crystal	system	functional	La–H interatomic distance (central atom to ligand) [Å]	La–O interatomic distance (central atom to ligand) [Å]	θ(H–La–O) [deg]	θ_O-La-O [deg]
gaseous LaH(OiPr)2⁻	doublet, anion of: hydridodiisopropoxolanthanum	ωB97X-D3(BJ)	2.238	2.209	107	106